Crystal  Symmetry  System  Functional  Remark  Result
aluminum tantalate(110) slab  C2/m  7.2 Å film  DFT (LDA)  -  E$_{vac}$ − E$_{CBM}$ 3.63 eV
YSc$_4$N$_5$(001) slab  I4/m  6.8 Å film  DFT-PBEsol  -  surface energy γ 1.23 J/m²
Pb2ZrTiO6  I4mm  -  DFT-r2SCAN  doubtful: it includes the strain energy of another functional's geometry  enthalpy of formation -2.68 eV per atom
zirconium carbide  R3m  point defect Zr$_\text{i}^{×}$, 28-atom cell, C-rich  PET-OMat-S (machine-learned potential)  doubtful: it includes the strain energy of another functional's geometry  formation energy 3.78 eV
HfWO4  Cmmm  (100) surface, 10.1 Å film  DFT-r2SCAN  -  workfunction 4.78 eV
ordered Ge$_{1.5}$Si$_{1.5}$N$_4$  Pm  point defect V$_\text{N}^{×}$ (site 6 of 8), 28-atom cell  DFT-PBE  doubtful  total spin moment m$_s$ of the cell 0.167 μB; largest local magnetic moment (spin contribution) 0.015 μB
TaSi$_3$C$_4$  P3m1  point defect C$_\text{i}^{×}$, 32-atom cell  DFT-PBE  -  density of states N(E) averaged over approximately E$_F$ ± 0.4 eV 0.195 states/eV per atom
ZrMoS4  Pmmn  sheet, 1 layer  PBE+D3(BJ)  -  workfunction 6.14 eV
Ge$_5$Si(11$\bar{2}$0) slab  P3m1  6.1 Å film, hydrogen-capped  RPBE  doubtful: it includes the strain energy of another functional's geometry  surface energy referenced to the bulk and molecular H$_2$ 0.295 J/m²
ordered Ga$_{1.5}$Al$_{0.5}$S$_3$  R3  point defect Pb$_\text{Ga}$ (site 2 of 3), 1 in 9  MS2  doubtful  calculated largest energy gap near the Fermi level 0.536 eV
TaWN$_2$  Pmm2  -  r2SCAN+rVV10  -  density of states N(E) averaged over approximately E$_F$ ± 0.4 eV 0.377 states/eV per atom
GaAlO$_3$  R3c  point defect Cd$_\text{Ga}$, 1 in 8  DFT-PBE  -  lattice parameter a 4.977 Å; c-axis lattice parameter 13.41 Å; avg. dopant–NN distance (6 neighbors) 2.232 Å; per-atom volume change ΔV/V$_0$ 2.180 %